Calculated properties

- GaAl3As4 (#38), -3% uniaxial strain along [100]: r2SCAN+D3(BJ)-ATM energy relative to the unstrained cell 8.138 meV/atom, uniaxial stress, positive in tension -3.890 GPa
- Cd3ZnSe2Te2 (#8), -3% uniaxial strain along [001]: Stillinger-Weber (force field) energy relative to the unstrained cell 5.616 meV/atom, uniaxial stress, positive in tension -2.022 GPa
- GaAl (#166), -1.5% biaxial strain in the (10-10) plane: DFT-LDA (remark: doubtful) energy relative to the unstrained cell 0.790 meV/atom
- PtMoTe4 (#187), +2% biaxial strain in the (0001) plane: rev-vdW-DF2 (remark: doubtful) energy relative to the unstrained cell 5.088 meV/atom